Calculated properties

Compound	Space group	Theory	Remark	top zone-centre optical mode [cm^-1]
LiYS2	I41/amd	DFT-r2SCAN	without LO-TO splitting	293